- In₃AlPAs₃ (Pm): PBEsol E_form -0.3 eV atom⁻¹
- W₃MoS₂Se₆ (Pm): PBE+D3(BJ) shortest W nearest-neighbour distance 2.397 Å, distance from tungsten to the furthest atom in its first coordination sphere 2.539 Å
- Bi3SbS6, sheet: HSE06 (remark: doubtful) CBM depth below vacuum 5.0 eV
- Li6SiCrO8 (Pm): PET-OMAD-S (machine-learned potential) VRH shear modulus G 36.81 GPa, VRH Young's modulus 92.40 GPa, Poisson's ratio from the Hill-averaged bulk and shear moduli 0.255, longitudinal acoustic velocity (polycrystalline average) 6.646 km/s, isotropic aggregate V_S 3.811 km/s, Debye temperature from elastic wave velocities 580.7 K
- rock-salt vanadium(IV) carbide (Fm3̄m): LDA electronic DOS in a window of about ±0.2 eV centered on the Fermi energy 0.535 states/eV per atom, mean Fermi speed 4.858 10⁵ m/s
- CuPdNiGa (F4̄3m): r2SCAN+rVV10 electronic DOS in a window of about ±0.2 eV centered on the Fermi energy 0.528 states/eV per atom, mean Fermi speed 5.670 10⁵ m/s
- TaSnS₄, 2D form, -1.2% biaxial strain in its plane: PBE mean nearest-neighbor separation 2.495 Å, z_max − z_min of the atomic positions 2.919 Å, shortest Sn nearest-neighbour distance 2.601 Å, distance from tin to the furthest atom in its first coordination sphere 2.643 Å
- CaCd₂ZnO₄ (Pm), Pm order with 62% unlike pairs: PBE length of lattice vector a 5.674 Å, unit-cell parameter b 3.606 Å, lattice constant c 6.250 Å, crystal density 5.120 g/cc, mean nearest-neighbor separation 2.110 Å
- Fe₃Co (P4/mmm): PBEsol net magnetization 2.3 μB per atom [lab value: Fe3Co (phase not stated): saturation moment per atom 2.5 μB (approximate peak value of Fe-Co alloys near this composition)]
- MnP-type palladium monosilicide (Pnma): r2SCAN (remark: doubtful: it includes the strain energy of another functional's geometry) E_form -0.5 eV atom⁻¹ [lab value: formation enthalpy -57.8 kJ/mol]
- Sr₂BiTaO₆ (P4/mmm): r2SCAN (remark: doubtful: it includes the strain energy of another functional's geometry) E_form -2.5 eV atom⁻¹
- ordered Hf₀.₅Zr₀.₅Se₂, 2D form, +3% biaxial strain in its plane: LDA (remark: without LO-TO splitting) maximum zone-center phonon frequency (no LO-TO splitting) 232 cm⁻¹
- 14H-carborundum (P3m1): HSE06@PBE calculated smallest valence-to-conduction band gap at the same k-point 3.979 eV [lab value: SiC (3C, F-43m): smallest direct gap 6.0 eV (298 K)]
- Ag₃NbS₄ (P4̄3m): r2SCAN lowest zone-center optical phonon frequency (negative if imaginary) 42.31 cm⁻¹
- ordered Sc₀.₅In₀.₅N (P3̄m1): PET-MAD-S 1.6 (machine-learned potential) (remark: without LO-TO splitting) maximum zone-center phonon frequency (no LO-TO splitting) 632 cm⁻¹
- SnSiO4 (F-43m): PBE+U volume 23 Å³ per atom
- BaAlGeH (P3m1), -2.25% uniaxial strain along [0001]: CHGNet 0.3.0 (machine-learned potential) strain-induced change in total energy 1.050 meV atom⁻¹, stress along the uniaxial loading direction (positive for tension) -0.660 GPa
- CoZr₂O₅ (Cmcm): r2SCAN largest local spin magnetic moment μ_spin 2.690 Bohr magnetons
- Ti₃Co₂Ni₂Si₅ (Pmm2): WC (remark: doubtful: it includes the strain energy of another functional's geometry) E_form -0.6 eV atom⁻¹
- TiPtTe₄ (P2/m): LDA calculated E_gap 0.0 eV
- GaAlN2 (R3m): PW91 reciprocal of the direction-averaged inverse hole effective mass 0.485 mₑ
- HfWTaC3 (P3m1): PBEsol crystal density 14.50 g/cc, mean nearest-neighbor separation 2.214 Å, length of lattice vector a 3.153 Å, lattice constant c 7.705 Å, average Hf-site bond length (6 nearest neighbors) 2.273 Å
- Ba₂Pd₄PAs₃ (P4mm), +2% biaxial strain in the (110) plane: PBE length of lattice vector a 4.367 Å, lattice constant c 11.93 Å, crystal density 6.985 g/cc, mean nearest-neighbor separation 2.704 Å, shortest P nearest-neighbour distance 2.449 Å, distance from phosphorus to the furthest atom in its first coordination sphere 2.545 Å
- MoRhAl (Pmmm): SevenNet-0 (machine-learned potential) lowest zone-center optical phonon frequency (negative if imaginary) -99.49 cm⁻¹